{"compound": "C28H12F4N4O2S2", "space_group": "P-1", "system": "at 2 GPa", "method": "HSE06+D3(BJ)", "calculated lowest direct bandgap [eV]": 0.793}
{"compound": "Na2SiSe3", "space_group": "P21/c", "method": "HSEsol", "calculated lowest direct bandgap [eV]": 2.958}
{"compound": "orthorhombic ordered MgS0.2Se0.8", "space_group": "Immm", "method": "HSE12", "calculated lowest direct bandgap [eV]": 2.975, "hole effective mass mh* harmonically averaged over directions [m_0]": 0.553}
{"compound": "cubic Li3GaN2", "space_group": "Ia-3", "system": "-2% equibiaxial strain in (110)", "observed": "unstrained Li3GaN2 (Li3AlN2 type, Ia-3): optical gap = 4.15 eV (298 K, optical absorbance and photoacoustic)", "method": "DFT-HSE06", "calculated lowest direct bandgap [eV]": 3.721, "hole effective mass mh* harmonically averaged over directions [m_0]": 0.715}
{"compound": "monoclinic ordered LuTa0.5Nb0.5N2O", "space_group": "Pm", "method": "DFT-PBEsol", "calculated lowest direct bandgap [eV]": 2.469}
{"compound": "triclinic C17H10N5O8Te4", "space_group": "P-1", "method": "HSE06+D3(BJ)", "calculated lowest direct bandgap [eV]": 1.077, "hole effective mass mh* harmonically averaged over directions [m_0]": 0.974}
{"compound": "double perovskite Cs2KBiBr6", "method": "DFT-HSE06", "calculated lowest direct bandgap [eV]": 4.307}
{"compound": "rhombohedral SrMgSn2O6", "space_group": "R3", "method": "DFT-PBEsol", "calculated lowest direct bandgap [eV]": 2.633}